Simulation summary

Compound	Case	Theory	Remark	Result
Al0.75Sc0.25N (wurtzite), La content 8.33% of cation sites	(0001) film at -1% biaxial strain, one quasi-random Al32Sc12La4N48 cell, single domain	DFT-PBEsol	the same calculation in r2SCAN+rVV10 missed its lab check	piezoelectric modulus d33,f of a laterally clamped film along the surface normal 9.91 pm/V
Al0.67Sc0.33N (wurtzite), Y content 8.33% of cation sites	(0001) film at +3% biaxial strain, one quasi-random Al28Sc16Y4N48 cell, single domain	DFT-r2SCAN	the same calculation in r2SCAN+rVV10 missed its lab check; functionals disagree widely	piezoelectric modulus d33,f of a laterally clamped film along the surface normal 26.25 pm/V
Sc-substituted polar orthorhombic HfO2 with Sc on 12.5% of cation sites and 3.12% of the O sites vacant to compensate it	(001) film at +2% biaxial strain, one quasi-random Hf28Sc4O62 cell, single domain, axis 1 the long one and 3 along the polarization as counted from fluorite	DFT-r2SCAN	not checked against measurements	piezoelectric modulus d33,f of a laterally clamped film along the surface normal -4.28 pm/V
Gd-substituted polar orthorhombic Hf0.5Zr0.5O2 with Gd on 6.25% of cation sites and 1.56% of the O sites vacant to compensate it	(001) film at 0% biaxial strain, one quasi-random Hf15Zr15Gd2O63 cell, single domain, axis 1 the long one and 3 along the polarization as counted from fluorite	DFT-r2SCAN	not checked against measurements	piezoelectric modulus d33,f of a laterally clamped film along the surface normal -3.58 pm/V
HfO2 (Pca2₁)	(111) film at -2% biaxial strain, single domain, axis 1 the long one and 3 along the polarization as counted from fluorite	DFT-PBEsol	not checked against measurements	piezoelectric modulus d33,f of a laterally clamped film along the surface normal -2.52 pm/V
polar orthorhombic (Pca21) HfO2 with Y on 12.5% of the cation sites and compensating vacancies on 3.12% of the O sites	(001) film at 0% biaxial strain, one quasi-random Hf28Y4O62 cell, single domain, axis 1 the long one and 3 along the polarization as counted from fluorite	DFT (LDA)	not checked against measurements	piezoelectric modulus d33,f of a laterally clamped film along the surface normal -1.94 pm/V
Al–Sc co-doped polar o-phase HfO2 (Pca2_1) with Al on 6.25% and Sc on 6.25% of cation sites, compensated by vacancies on 3.12% of O sites	stress-free, one quasi-random Hf28Al2Sc2O62 cell, single domain, axis 1 the long one and 3 along the polarization as counted from fluorite	DFT-PBEsol	not checked against measurements; functionals disagree widely	effective piezoelectric coefficient d33,f of a clamped film along c 3.44 pm/V
wurtzite ZnO with Ca on 25% of the cation sites	(0001) film at 0% biaxial strain, one quasi-random Zn36Ca12O48 cell, single domain	r2SCAN+rVV10	this method missed its lab check	piezoelectric modulus d33,f of a laterally clamped film along the surface normal 13.40 pm/V
La-substituted polar orthorhombic HfO2 with La on 12.5% of cation sites and 3.12% of the O sites vacant to compensate it	(001) film at 0% biaxial strain, one quasi-random Hf28La4O62 cell, single domain, axis 1 the long one and 3 along the polarization as counted from fluorite	DFT-r2SCAN	not checked against measurements	piezoelectric modulus d33,f of a laterally clamped film along the surface normal -1.84 pm/V
Ba-substituted polar orthorhombic HfO2 with Ba on 3.12% of cation sites and 1.56% of the O sites vacant to compensate it	(001) film at +1% biaxial strain, one quasi-random Hf31BaO63 cell, single domain, axis 1 the long one and 3 along the polarization as counted from fluorite	DFT (LDA)	not checked against measurements	piezoelectric modulus d33,f of a laterally clamped film along the surface normal -4.84 pm/V
AlN (wurtzite), B content 4.17% of cation sites	(0001) film at -3% biaxial strain, one quasi-random Al46B2N48 cell, single domain	DFT (LDA)	the same calculation in r2SCAN+rVV10 missed its lab check	piezoelectric modulus d33,f of a laterally clamped film along the surface normal 2.29 pm/V
polar orthorhombic (Pca21) ZrO2 with Sr on 3.12% of the cation sites and compensating vacancies on 1.56% of the O sites	(111) film at 0% biaxial strain, one quasi-random Zr31SrO63 cell, single domain, axis 1 the long one and 3 along the polarization as counted from fluorite	DFT (LDA)	not checked against measurements	piezoelectric modulus d33,f of a laterally clamped film along the surface normal -2.35 pm/V